DFT results

crystal & space group & case & functional & result \\
\hline
YHf2NbO8 & I-4 & on the lattice of ScHf2NbO8 & hybrid DFT (HSE06) & mean NN distance 1.977 Å; avg. NN distance at the Y site (4 neighbors) 2.213 Å \\
TaRuBi & F-43m & on the lattice of TaRuSb & DFT (r2SCAN) & mean NN distance 2.666 Å; avg. NN distance at the Bi site (4 neighbors) 2.666 Å \\
tantalum silicide (TaSi$_2$) & Cmcm & on the lattice of ZrSi2 & DFT (r2SCAN) & mean NN distance 2.606 Å; avg. NN distance at the Ta site (10 neighbors) 2.815 Å \\
silver lead bromide (Ag$_2$PbBr$_4$) & C2/m & +1.5% biaxial strain in the (010) plane, other dimensions held & DFT (PBEsol) & mean NN distance 2.664 Å; minimum first-shell coordination distance d$_{min}$ of Pb 3.022 Å; first-shell Pb bond distance (max.) 3.035 Å \\
lithium strontium zinc fluoride (LiSrZnF$_6$) & P312 & +1.5% biaxial strain in the (0001) plane, other dimensions held & DFT (r2SCAN) & mean NN distance 2.010 Å; minimum first-shell coordination distance d$_{min}$ of Li 2.022 Å; first-shell Li bond distance (max.) 2.022 Å \\
HfTiCN & I4$_1$md & on the lattice of HfZrCN & DFT (r2SCAN) & mean NN distance 2.266 Å; avg. NN distance at the Ti site (6 neighbors) 2.306 Å \\
MnP-type NiSi & Pnma & -3% uniaxial strain along [001], other dimensions held & DFT (r2SCAN) & mean NN distance 2.251 Å; minimum first-shell coordination distance d$_{min}$ of Ni 2.251 Å; first-shell Ni bond distance (max.) 2.653 Å \\
intermetallic Ta$_3$Ni & Pm$\bar{3}$n & on the lattice of Ta3Pd & DFT (r2SCAN) & mean NN distance 2.659 Å; avg. NN distance at the Ni site (12 neighbors) 2.887 Å \\
lutetium gold oxide (Lu$_3$AuO$_6$) & P$\bar{1}$ & on the lattice of Lu3CuO6 & hybrid DFT (HSE06) & mean NN distance 2.048 Å; avg. NN distance at the Au site (4 neighbors) 1.961 Å \\
FeB & Cmcm & +2.25% shear strain between [100] and [001] & DFT (r2SCAN) & mean NN distance 1.950 Å; minimum first-shell coordination distance d$_{min}$ of Fe 2.125 Å; first-shell Fe bond distance (max.) 2.186 Å \\
barium silicide (Ba$_3$Si$_5$) & P$\bar{6}$2m & on the lattice of Sr3Si5 & DFT (r2SCAN) & mean NN distance 2.691 Å; avg. NN distance at the Ba site (10 neighbors) 3.340 Å \\
intermetallic TiV & Cmmm & on the lattice of TiNb & DFT (PBEsol) & mean NN distance 2.767 Å; avg. NN distance at the V site (8 neighbors) 2.792 Å \\